Simulation summary

When BaSrGa$_2$ (C2) is calculated with PET-MAD-S 1.6 (machine-learned potential), the polycrystalline shear modulus in the Voigt-Reuss-Hill approximation is 11.41 GPa, the VRH-averaged elastic modulus E is 29.35 GPa, the highest Γ-point phonon frequency of the simulation cell is 216.1 cm-1, the ΔE vs. Cmcm order is 9.175 meV/atom, the ν$_H$ is 0.286 and the polycrystalline longitudinal sound velocity is 3.029 km s⁻¹. We ran PET-OMat-S (machine-learned potential) on YCrPd$_6$ (P4/mmm) (remark: not the ground state) and found that its incompressibility is 126 GPa.